Within r2SCAN, Ba2MgAg6Zn (C2/m, no. 12) is found to have a number of 5p electrons per barium atom in filled states of 6.0, a Ba 5p-band center vs. EF (occupied states) of -14.26 eV, a number of 4d electrons per silver atom in filled states of 9.9, an Ag 4d-band center vs. EF (occupied states) of -4.93 eV, a number of 3d electrons per zinc atom in filled states of 10 and a Zn 3d-band center vs. EF (occupied states) of -7.46 eV.
InHf4S8 (R-3m, no. 166) was studied in r²SCAN+rVV10, where its average atomic basin volume of indium from Bader analysis equals 28.6 Å³, its average atomic basin volume of hafnium from Bader analysis equals 12.2 Å³ and its average atomic basin volume of sulfur from Bader analysis equals 29.1 Å³.
Within r²SCAN+rVV10, Rb2AsCl3F2 (P-1, no. 2) is found to have a cell volume per atom of 24 Å3/atom.
Within r2SCAN, Y3IrS2 (I4/mmm, no. 139) is found to have an electronic density of states N(EF) with SO coupling of 0.63 per eV per atom and a cohesive energy with SOC of 5.82 eV atom⁻¹.
LaICl2 (P2_1/m, no. 11) was studied in r²SCAN+rVV10 shifted to the HSE06 gap, where its refractive index in the long-wavelength limit equals 2.06, its optical permittivity ε_opt equals 4.24, its n at 589 nm equals 2.12, its birefringence Δn at long wavelengths equals 0.067, its double refraction for 589 nm light equals 0.081 and its Abbe number equals 24.
Within r²SCAN+rVV10, Rb2CeUS4 (P2/m, no. 10) is found to have a magnetisation μ0M of 0.20 T.
CaFe2(P2O7)2 (P-1, no. 2) was studied in r²SCAN+U, where its Pugh's ratio B/G equals 1.67, its longitudinal wave speed cL equals 6.57 km s⁻¹, its vt equals 3.79 km s⁻¹, its Debye-averaged speed of sound equals 4.21 km s⁻¹, its Debye temp. equals 547 K and its minimal lattice thermal conductivity (k_min) equals 1.5 W m⁻¹ K⁻¹.
Within r2SCAN, Nb5Pd4Si4 (I4/m, no. 87) is found to have an electric field gradient Vzz at Pd of -2.69 ×10²¹ V/m², a ηQ(Pd) of 0.03, a magnitude of e²qQ/h at the Pd site of 42.9 MHz, a highest NQR transition frequency for Pd of 12.9 MHz, an electric field gradient Vzz at Si of 0.55 ×10²¹ V/m² and a ηQ(Si) of 0.31.
Within r²SCAN+U, SrLaCoRuO6 (Pc, no. 7) is found to have a number of 4d electrons per ruthenium atom in filled states of 5.6, a normalized first moment of the occupied Ru 4d projected density of states about the VBM of -4.22 eV, a number of 2p electrons per oxygen atom in filled states of 5.0 and a normalized first moment of the occupied O 2p projected density of states about the VBM of -2.92 eV.
MgInMoO4 (Imma, no. 74) was studied in r²SCAN+U, where its elastic modulus c44 equals 63.4 GPa, its elastic modulus c55 equals 69.0 GPa and its elastic modulus c66 equals 47.3 GPa.
Within HSE06, V4O7F5 (P1, no. 1) is found to have a theoretical band gap of 2.6 eV.
SrCePd2Sn4 (Amm2, no. 38) was studied in r2SCAN, where its electronic DOS at the Fermi energy equals 0.38 per eV per atom.
Y2Zn3Sn3 (Pmmm, no. 47) was studied in r2SCAN, where its average atomic basin volume of yttrium from Bader analysis equals 16.2 Å³, its average atomic basin volume of zinc from Bader analysis equals 19.7 Å³ and its average atomic basin volume of tin from Bader analysis equals 27.7 Å³.
Within r2SCAN, CaNbO2N (Pmc2_1, no. 26) is found to have an average atomic basin volume of calcium from Bader analysis of 11.7 Å³, an average atomic basin volume of niobium from Bader analysis of 9.5 Å³, an average atomic basin volume of oxygen from Bader analysis of 13.2 Å³ and an average atomic basin volume of nitrogen from Bader analysis of 14.5 Å³.
ScPO4 (P6_3mc, no. 186) was studied in r2SCAN, where its E(VB) − E(VB−1) equals 0.00 eV.
C8H16Br4S2Te (P21/c) was studied in r²SCAN+rVV10, where its electric field gradient Vzz at Te equals -8.45 ×10²¹ V/m², its ηQ(Te) equals 0.59, its electric field gradient Vzz at S equals -13.8 ×10²¹ V/m², its ηQ(S) equals 0.93, its magnitude of e²qQ/h at the S site equals 23.2 MHz and its highest NQR transition frequency for S equals 13.1 MHz.